* InGaZnO4 with an amorphous structure, O atom (bonded to 1 In, 1 Ga and 1 Zn; 3.80 Å from the defect) at an O vacancy holding one H (charge +1; as H on metal; the missing O was bonded to 2 In and 2 Zn; nearest metals Zn at 1.9 Å, In at 2.0 Å, In at 2.4 Å, Zn at 2.5 Å and Zn at 3.8 Å): r2SCAN meta-GGA (remark: not checked against measurements; a learned potential made the glass; without the cell's charged background, about 0.2 eV higher per unit of positive charge; with the core hole its sign may differ) initial-state O 1s core-level shift (CLS) from the mean O binding energy in the defect-free film -0.23 eV, O 1s binding energy shift in the initial-state approximation, relative to the same atom without the defect 0.01 eV